Calculated properties

Q: What does revPBE give for In substituting for Al in wurtzite AlN (substituted fraction x = 1/18) (remark: doubtful: it includes the strain energy of another functional's geometry)?
A: The substitution energy is 3.42 eV.

Q: What does RPBE give for O substituting for B (site 6 of 8) in ordered W0.75Mo0.25B2 (P3m1) (12.5% O-doped)?
A: The N(E) within ~0.4 eV of EF is 0.326 states/eV per atom.

Q: What does rVV10 give for a sheet of SnGeF4 (P21) (1 layer) (remark: doubtful)?
A: The average electron effective mass is 2.29 m0.

Q: What does PBE give for GaAl2Li3O6 (C2/m)?
A: The enthalpy of formation is -2.59 eV/atom.